Computed values

- Si, F–Au complex (F_i–Au_Si), charge 0, spin 1, about Cs symmetry: PBEsol on HSE06 geometries (remark: the ground state is unsure) total spin population on the Au atoms 0.22 electrons, total spin population on the F atoms 0.02 electrons, total spin population on the Si atoms 1.77 electrons
- rutile SnO2, vacancy–In complex (Va_O–In_Sn), charge +1, atom: Sn with 5 O at 1.95 to 2.04 Å, 2.3 Å from the defect: r²SCAN ΔSCF (remark: such values missed their lab check, which had only other elements) Sn 3d core-level shift (CLS) referenced to the ideal bulk crystal 0.83 eV, initial-state component of the tin 3d XPS chemical shift, referenced to the defect-free host 0.88 eV, screening contribution to the Sn 3d binding-energy shift with respect to the pristine crystal -0.05 eV
- a-InGaZnO4, In atom (with a share of the trapped electrons; neighbours O at 2.15, 2.20, 2.35 and 2.37 Å; nearest metal Zn at 2.88 Å; 1.84 Å from the defect) at an O vacancy (charge 0; the missing O was bonded to 2 In and 1 Zn; nearest metals Zn at 1.7 Å, In at 1.8 Å, In at 2.2 Å, Zn at 2.7 Å and Zn at 3.1 Å): r²SCAN ΔSCF (remark: not checked against measurements; a learned potential made the glass) In 3d core-level shift (CLS) from the mean In binding energy in the pristine film -0.22 eV
- a free-standing (111) film of 5 cation layers cut from polar orthorhombic (Pca21) ZrO2, polar axis c, with 2 × (O replaced by 2 F) on each face per 46 Å² cell: r²SCAN+rVV10 (remark: not checked against measurements; it may have no barrier to the lower form; only metastable) mean bond length of F bound to 1 cation (at the polarization's negative face) 1.89 Å, mean Bader charge of F bound to 1 cation (at the polarization's negative face) -0.67 e, average bond length d_avg of F coordinated to 2 metal atoms at the surface with negative polarization charge 2.13 angstrom, average Bader charge of 2-fold cation-coordinated fluorine at the negatively polarized surface -0.76 e, average bond length d_avg of O coordinated to 3 metal atoms at the surface with negative polarization charge 2.12 angstrom, average Bader charge of 3-fold cation-coordinated oxygen at the negatively polarized surface -1.31 e
- OH-terminated amorphous SiO2 (4.1 OH nm⁻²), (1,3-cyclohexadiene)(p-cymene)ruthenium adsorbed on a full inhibitor layer of (dimethylamino)trimethylsilane (bound by SiMe3(NMe2) + H* → SiC3H9* + C2H7N; 2.8 per nm²), less one molecule per cell,, 1.45 nm² cell: transition-state theory on rev-vdW-DF2//r²SCAN+rVV10 (remark: not checked against measurements; one patch of a glass that a learned potential made; the slab has a lower form; with estimated vibrations) Arrhenius parameter E_a of molecular desorption at 250 °C 0.67 eV, log10 of the rate constant for non-dissociative desorption in s⁻¹ at 150 °C 10.9, log10 of the rate constant for non-dissociative desorption in s⁻¹ at 250 °C 12.4
- loss of Cl⁺ from gas-phase RuCl(CO)4⁺ leaving neutral Ru(CO)4: ωB97M-V//ωB97X-D3(BJ) (remark: not checked against measurements) dissociation energy D_0 8.41 eV
- CuAl2 (I4/mcm), Co-on-Cu substitution (Co_Cu): LAK + defect scattering theory (remark: not checked against measurements) Tr(Δρ_0)/(3c) (c → 0) 3.43 μΩ cm per at.%
- amorphous In-Ga-Zn oxide (In:Ga:Zn = 5:1:3), O atom (neighbours In at 2.09 Å (which has 5 O), In at 2.11 Å (5 O), In at 2.15 Å (5 O); 1.93 Å from the defect) at an O vacancy (charge +2; the missing O was bonded to 4 In; nearest metals In at 2.1 Å, In at 2.4 Å, In at 2.5 Å, In at 2.6 Å and Zn at 3.7 Å), 1 eV broadening, energy scale calibrated to ZnO's measured peak: r²SCAN with a full core hole (remark: not checked against measurements; a learned potential made the glass) oxygen K-edge photoabsorption cross section at peak 1 of 3 0.94 Mb, maximum cross-section σ_max of O K-edge absorption peak 2 of 3 0.68 Mb, oxygen K-edge X-ray absorption cross section at peak 3 of 3 0.51 Mb
- indium zinc oxide (amorphous, 1 In per 3 Zn), O atom (bonded to 4 Zn; 3.89 Å from the defect) at interstitial H (charge +1; as a hydroxyl; nearest metals Zn at 2.4 Å, Zn at 2.4 Å, Zn at 2.5 Å, Zn at 2.9 Å and Zn at 2.9 Å): r2SCAN (remark: not checked against measurements; a learned potential made the glass; without the cell's charged background, about 0.2 eV higher per unit of positive charge; with the core hole its sign may differ) O 1s XPS binding energy shift (initial-state approximation) referenced to the mean of all O sites in the defect-free film 0.13 eV, change in the atom's initial-state O 1s binding energy on introducing the defect 0.11 eV
- O on N's site beside a vacancy of N in free-standing monolayer h-BN: rev-vdW-DF2 (remark: the conduction band edge is a weakly bound state; such values missed their lab check) E_CBM - E(2+/+) 5.01 eV, donor ionization energy (+/0) 3.94 eV, E_CBM - E(0/-) 0.79 eV
- Si–N bond cleavage in the silicon nitride cluster model Si(OH)3-N(SiH3)2 by two HF molecules in aqueous solution, 3 further explicit waters, etchant at 1 mol/L, its parts already together, associative path: r²SCAN-D4/SMD//B3LYP-D4 (remark: this method missed its lab check) ΔG(separated reactants → reactant complex) at 25 °C 20.2 kJ/mol, ΔG of TS1 for Si-F bond formation at 25 °C with respect to the separate reactants 61.3 kJ/mol, ΔG of the first intermediate (adduct) vs. separated reactants at 25 °C 31.4 kJ/mol, Gibbs energy ΔG of the 2nd intermediate (addition complex) relative to the infinitely separated reactants at 25 °C 22.2 kJ/mol, ΔG(TS3, H transfer) vs. separated reactants at 25 °C 46.6 kJ/mol, ΔG(separated reactants → adduct IM3) at 25 °C 33.7 kJ/mol
- O dangling bond on an O with a single Hf neighbor near the interface of amorphous HfO2 on single-layer WSe2, 1.3 Å into the amorphous HfO2 from interface 1: HSE06+D3(BJ) (remark: one site in one model; one charge is only metastable; this method missed its lab check) defect level (0/-1) above the valence band edge of monolayer WSe2 -0.04 eV
- isolated B⁰–Sb⁰ atom pair, lowest electronic state found, relative to the separate atoms: scalar-relativistic PBE0 (remark: not checked against measurements) interatomic potential at 0.125 Å 11573.5 eV, interatomic potential at 0.15 Å 8436.9 eV, interatomic potential at 0.2 Å 4962.9 eV, interatomic potential at 0.25 Å 3116.3 eV, interatomic potential at 0.3 Å 2049.3 eV, interatomic potential at 0.35 Å 1412.2 eV
- tetragonal perovskite PbTiO3, H in an interstitial position (H_i), in the growth that favours it most, with chemical potentials relative to the elements of -0.71 eV for H: r²SCAN with HSE06 band edges (remark: a lower state may be missing; not checked against measurements) E_f(q = +1, E_F = E_VBM) -0.57 eV, E_f(q = -1, E_F = E_VBM) 4.87 eV, defect formation enthalpy with the Fermi energy at midgap 0.96 eV
- bare TiN(100) surface, reaction Si2Cl6 → SiCl3* + SiCl3*, 1.16 nm² cell: rev-vdW-DF2//r²SCAN+rVV10 (remark: r2SCAN+rVV10 missed its lab check on barriers) transition-state energy relative to the separated reactants -2.29 eV
- the sublimation 1/2 Cu2(C12H30N5Si2)2(s) → CuC12H30N5Si2(g) (C12H30N5Si2 has SMILES CN(C)C(=N[Si](C)(C)C)N=C([N-][Si](C)(C)C)N(C)C), molecular crystal, space group C2/c, 2 formula units per primitive cell: rev-vdW-DF2 (remark: this method missed its lab check on differences between like compounds; this functional's sublimation energies depend on the pseudopotentials) static sublimation energy without vibrational contributions 222.9 kJ/mol, heat of sublimation at 298 K (approximated as static energy − 2RT) 218.0 kJ/mol
- clean β-Si3N4(10-10) surface, etch step HCl(g) → Cl (on 1 Si) + H (on 1 N) (HCl splitting its H-Cl bond, starting over Si and N), 1.32 nm² cell: transition-state theory on rev-vdW-DF2//r²SCAN+rVV10 (remark: not checked against measurements; a barrierless path may exist) log10(k/s⁻¹) for barrier crossing from the adsorbed state at 25 °C 11.1, log10(k/s⁻¹) for barrier crossing from the adsorbed state at 250 °C 11.7, log10(k/s⁻¹) for barrier crossing from the adsorbed state at 600 °C 12.0
- Pt(MeCp)Me3 adsorbed on hydroxylated monoclinic HfO2(-111), with 2.3 terminal OH and 2.3 bridging OH per nm², coverage 0.76 per nm², intact: r²SCAN+rVV10 shortest interfacial H-Hf bond, adsorbate H to substrate Hf 2.45 angstrom, largest change in Pt-C bond length on adsorption -0.033 angstrom, largest C-C bond length change, adsorbed minus free molecule 0.019 angstrom
- TiO2 (anatase, 16 f.u.) with Ti partially replaced by 1 Ga and 1 P, lowest arrangement found, stress-free, space group P1: DD-PBE0 on r²SCAN+rVV10 geometries (remark: not checked against measurements) calculated bandgap 3.60 eV
- gas-phase ion-pair formation e⁻ + HNMe2 → NMe2⁺ + H⁻ + e⁻, parent molecule: dimethylamine: CCSD(T)//ωB97X-D3(BJ) (remark: not checked against measurements; a ground state's spin is unsure; the ion is taken intact, though it has a lower isomer) reaction threshold energy from thermochemistry at 0 K 12.18 eV
- Ge (Fd-3m), in shear on (110) along [1-10], other stresses relaxed: r2SCAN (remark: on a k-mesh that may miss the band edges) calculated bandgap under a shear strain of 38.5% 0.00 eV
- C atom occupying a grain-boundary interstice in hcp Ru, asymmetric 86° boundary, (8 -9 1 5)/(4 -3 -1 -15), site ranked 53 of 84 from the most stable by a learned potential, 0.97 solute atoms per nm²: LAK + Landauer transport (remark: the same calculation in r2SCAN missed its lab check on pure metals' clean boundaries) solute contribution to the specific grain boundary resistance 0.017 fΩ m², specific resistance (resistance × area) 0.839 fΩ m², electron reflection coefficient R (mean), (8 -9 1 5) side incidence 55.0 %, electron reflection coefficient R (mean), (4 -3 -1 -15) side incidence 60.9 %, Landauer G/A 0.6912 ×10¹⁵ S/m²
- amorphous Ga2O3, Ga atom (bonded to 4 O; to 5 O without the defect; 3.85 Å from the defect) at an O vacancy (charge 0; the missing O was bonded to 3 Ga; nearest metals Ga at 1.5 Å, Ga at 1.6 Å, Ga at 2.5 Å, Ga at 3.3 Å and Ga at 3.3 Å): r2SCAN (remark: not checked against measurements; a learned potential made the glass; with the core hole its sign may differ) Ga 1s XPS binding energy shift (initial-state approximation) referenced to the mean of all Ga sites in the defect-free film 0.29 eV, change in the atom's initial-state Ga 1s binding energy on introducing the defect 0.17 eV
- Y-doped wurtzite Al0.67Sc0.33N with Y on 8.33% of cation sites, (0001) film at 0% biaxial strain, one quasi-random Al28Sc16Y4N48 cell, lowest unconstrained path found for polarization reversal in 48 formula units: r²SCAN+rVV10 (remark: not checked against measurements) ferroelectric switching barrier 67.6 meV per formula unit
- β-MoSi2, Ti in an interstitial position (Ti_i): DD-RSH-CAM Ti–Si nearest-neighbour bond length for charge +2 2.21 angstrom, Ti–Si nearest-neighbour bond length for charge 0 2.23 angstrom
- a regular Al-O bond near the interface of amorphous Al2O3 on β-Ga2O3(-201), 1.7 Å into the amorphous Al2O3 from interface 1, total charge 0, reaction: among the atoms of Al-O + H2, a step that breaks Al-O and forms Al-H: r2SCAN (remark: one path at one site in one model; a more direct path may be much lower; an end point may not be fully relaxed; the path dips below its start; only H's modes are counted, with one too many at the saddle; not checked against measurements) forward-barrier shift from zero-point motion with hydrogen -0.086 eV, ZPE correction to the forward barrier (D) -0.061 eV, zero-point correction to the reverse barrier with hydrogen -0.094 eV, zero-point vibrational energy correction to the reverse activation barrier, deuterium isotope -0.066 eV, ΔE_ZPE (reaction, H) 0.008 eV, zero-point energy correction to the reaction energy, with deuterium 0.006 eV
- gas-phase reaction Zr(NMe2)3(StBu) → Zr(NMe2)3(SH) + Me2C=CH2: transition-state theory on PBE0-D3(BJ)//ωB97M-V (remark: not checked against measurements) log10 of the high-pressure-limit rate constant in s⁻¹ at 200 °C -9.9, log10 of the high-pressure-limit rate constant in s⁻¹ at 300 °C -5.6, log10 of the high-pressure-limit rate constant in s⁻¹ at 400 °C -2.7
- bare Cu(111), trihydrido(trimethylamine)aluminium adsorbed, 0.88 nm² cell, gas at 10 Pa: transition-state theory on optB88-vdW//r²SCAN+rVV10 (remark: not checked against measurements) log10 of the equilibrium fractional coverage by the intact molecule at 250 °C, ignoring reactions -0.2
- polar Pca2₁ phase of ZrO2 with 6.25 cat.% In and compensating vacancies on 1.56% of O sites, (001) film at 0% biaxial strain, one quasi-random Zr30In2O63 cell: r²SCAN+rVV10 cell volume normalized per cation site 34.05 Å3, average anion off-centering along the polar direction, relative to the fluorite sites 0.267 angstrom, average biaxial film stress σ_f (compressive negative) 0.0 GPa
- gas-phase dissociative ionization e⁻ + W(OMe) → W⁺ + OCH3 + 2 e⁻: CCSD(T)//ωB97X-D3(BJ) (remark: not checked against measurements; a ground state's spin is unsure) reaction threshold energy from thermochemistry at 0 K 11.69 eV
- Al(acac)(CH3)2 on the Mo(111) surface, acac: acetylacetonate: rev-vdW-DF2 (remark: this method missed its lab check on binding energies) harmonic Gibbs free energy of adsorption at 10 Pa and 200 °C -1.52 eV, harmonic Gibbs free energy of adsorption at 10 Pa and 300 °C -1.19 eV, harmonic Gibbs free energy of adsorption at 10 Pa and 400 °C -0.86 eV
- a-InGaZnO (In:Ga:Zn = 3:1:2), O atom (bonded to 3 In and 1 Zn; 2.90 Å from the defect) at interstitial H (charge -1; as a hydroxyl; nearest metals Zn at 2.3 Å, Zn at 2.5 Å, In at 2.8 Å, In at 2.8 Å and Zn at 2.9 Å): r2SCAN (remark: such values missed their lab check; a learned potential made the glass; it may ionize in a larger cell; metals trap two of the electrons, and in HSE06 such forms are almost never as stable as charge +1; the sign means little, as η is near 1) ¹⁷O quadrupolar coupling constant C_Q 2.98 MHz, η (EFG) 0.93